Simulation summary

Crystal & Space group & System & Theory & Remark & Result \\
\hline
(110)-oriented MgRuNiGa surface & F-43m & slab thickness = 8.4 Å & HSE06 & doubtful & DOS within ~0.2 eV of E$_{F}$ 0.436 states/eV per atom \\
PtPd$_{4}$Bi & - & (010)-oriented film, roughly 8 angstroms thick, using the ordered phase's crystallographic axes & WC & - & DOS within ~0.2 eV of E$_{F}$ 0.961 states/eV per atom \\
ordered K$_{0.5}$Rb$_{0.5}$UO$_{3}$ & Fm-3m & - & PBE0 & - & net magnetic moment μ 0.20 μB/atom \\
CoPt3Ni2 & C2/m & - & MS1 & - & net magnetic moment μ 0.77 μB/atom \\
ZnMoO$_{4}$ & P2/c & W$_\text{Zn}$ center, 1 out of 4 & HSE06 & doubtful: it includes the strain energy of another functional's geometry & substitutional energy 0.75 eV \\
LaY$_{3}$Ag$_{2}$ & P4/mmm & - & r2SCAN & - & unit cell dimension a 3.629 angstrom; c 12.66 angstrom \\
(100)-oriented FeCo$_{2}$Pt surface & I-4m2 & slab thickness = 5.4 Å & r2SCAN & - & vacuum work function 4.58 eV \\
Ir3PtGa4 & P4/mmm & (110) surface, 6.2 Å film & r2SCAN & - & average nearest-neighbor distance 2.586 angstrom; film thickness (nucleus to nucleus) 4.553 angstrom; minimum interatomic distance 2.512 angstrom \\
Zr3TiSeTe7 & P3m1 & - & LDA & doubtful: the k-mesh, or the interpolation on it, may be too coarse & DOS within ~0.4 eV of E$_{F}$ 0.476 states/eV per atom \\
(110)-oriented MgRhPdZn surface & F-43m & slab thickness = 8.6 Å & vdW-DF-C09 & doubtful & vacuum work function 4.23 eV \\
(100)-oriented scheelite-type KRuO$_{4}$ surface & - & slab thickness = 8.5 Å & PBEsol+DMFT & - & largest screened d-shell local moment in the paramagnetic phase 0.945 μ_B; largest instantaneous d-electron local moment 1.814 μ_B \\
Tl$_{4}$InI$_{5}$ & - & (010)-oriented film, approx. thickness 10 Å, Au instead of the outermost In & HISS & - & conduction band minimum below the vacuum level 3.41 eV \\
Ti4AuZn & P4/mmm & (110) surface, 6.4 Å film & r2SCAN & - & theoretical energy gap 0.00 eV \\
Sc$_{3}$CoGa$_{3}$Sn$_{2}$ & P-62m & - & r2SCAN & - & DOS within ~0.2 eV of E$_{F}$ 0.410 states/eV per atom \\
ordered GeSe$_{0.25}$S$_{0.25}$Te$_{0.5}$ & - & 2D form & PBEsol & - & average nearest-neighbor distance 2.535 angstrom; height difference Δz between the highest and lowest atoms 2.909 angstrom; unit cell dimension a 8.378 angstrom; cell parameter along the b axis 16.07 angstrom; average distance between Se and its 3 nearest neighbours 2.640 angstrom; average distance between S and its 3 nearest neighbours 2.470 angstrom \\
HfNiSi2 & P4/nmm & (100) surface, 7.3 Å film & r2SCAN+rVV10 & - & surface energy γ 2.24 J/m^2 \\
RuNiCu$_{4}$Al$_{6}$ & P4mm & neutral Ru$_\text{Cu}$ center (site 2 of 4), 48 atoms/cell & r2SCAN & - & average outward breathing displacement of the defect's nearest neighbours 0.002 angstrom; largest atomic shift in the host crystal 0.048 angstrom \\
SbFeO$_{2}$F$_{2}$ & C2/c & Hf$_\text{Sb}$ center, 1 out of 6 & vdW-DF2 & doubtful: it includes the strain energy of another functional's geometry & substitutional energy -5.40 eV \\
ordered AlP$_{0.8}$As$_{0.2}$ & Cm & - & TM & doubtful & electron effective mass 0.32 m_0 \\
SrZrO3 & Pnma & Bi substituting for Zr, 1 in 8 & optB88-vdW & doubtful & total spin moment m$_{s}$ of the cell 0.024 μ_B; highest spin magnetic moment among all atomic sites 0.004 μ_B \\
(11-20)-oriented wurtzite InBi surface & - & slab thickness = 4.7 Å & HSE06 & doubtful: it includes the strain energy of another functional's geometry & surface energy γ 0.22 J/m^2 \\
3R-AgInO$_{2}$ & - & Mn$_\text{In}$ center, 1 out of 7 & HSE06 & - & substitutional energy -0.33 eV \\
CaNi$_{2}$Cu$_{4}$ & I4/mmm & Au$_\text{Ni}$ center, 1 out of 8 & WC & - & DOS within ~0.4 eV of E$_{F}$ 0.596 states/eV per atom \\
(010)-oriented double perovskite La$_{2}$MnNiO$_{6}$ surface & P2$_{1}$/c & slab thickness = 5.4 Å & HSEsol & - & highest spin magnetic moment among all atomic sites 2.679 μ_B \\
Co6Ga4Sn3Ge & C2 & - & HSE06 & doubtful: it includes the strain energy of another functional's geometry & enthalpy of formation -0.02 eV per atom \\
(10-10)-oriented ZrNi$_{3}$Zn$_{2}$ surface & P-3m1 & slab thickness = 3.6 Å & r2SCAN+rVV10 & - & DOS within ~0.2 eV of E$_{F}$ 0.404 states/eV per atom \\
Hf2AgCu & P4mm & - & r2SCAN & - & DOS within ~0.4 eV of E$_{F}$ 0.489 states/eV per atom \\
(101)-oriented RhSn$_{2}$ surface & I4/mcm & slab thickness = 8.5 Å & r2SCAN+SOC & - & surface energy γ 0.83 J/m^2 \\
YZr$_{3}$Al$_{8}$ & P3m1 & - & HSE06 & - & DOS within ~0.4 eV of E$_{F}$ 0.311 states/eV per atom \\
D022 vanadium trialuminide & I4/mmm, #139 & Bi-for-Al substitution (site 1 of 2), 1/27 substitution & PET-MAD-S 1.6 (machine-learned potential) & - & substitutional energy 3.15 eV \\
HfSn$_{2}$Pt$_{2}$S$_{10}$ & P3m1 & neutral Cu$_\text{i}$ center, 45-atom cell, μ$_{i}$ = μ$_{i}$(pure element) & r2SCAN & doubtful: it includes the strain energy of another functional's geometry & E$_{form}$ 0.56 eV \\
RhPt$_{2}$Zn$_{3}$ & P4/mmm & - & BEEF-vdW & - & frequency of the lowest Γ-point optical mode (negative values denote imaginary frequencies) 75.63 cm-1 \\